Simulation summary

| crystal | system | functional | remark | q for all EF within the Ge band gap [e] |
|---|---|---|---|---|
| oxygen vacancy near the HfO₂/Ge(001) interface | interface 2 (bottom Ge(001) face against a-HfO₂), d = 5.8 Å into the HfO₂, site bonded to 4 Hf atoms | TASK | one site in one model; shallow levels aren't counted; includes a wider rearrangement of the stack; a lower structure may be missing | 2 |
| an O vacancy near the interface of GeO2 on Ge(001) | 0.1 Å into the amorphous GeO2 from interface 2, at a site bonded to 2 Ge | r2SCAN | one site in one model; shallow levels aren't counted | 0.00 |
| Si dangling bond (backed by two O and one Ge) with added OH near the interface of SiO2 on Ge(001) | 1.1 Å from interface 2 on the amorphous SiO₂ side | HSE06 | one site in one model; shallow levels aren't counted; a lower structure may be missing | 0.00 |
| a Ge dangling bond (backed by three Ge) with added OH near the interface of Al2O3 on Ge(001) | 0.5 Å into the Ge from interface 2, the lower (001) face of Ge against Al2O3 | HISS | one site in one model; shallow levels aren't counted; a lower structure may be missing | 0.00 |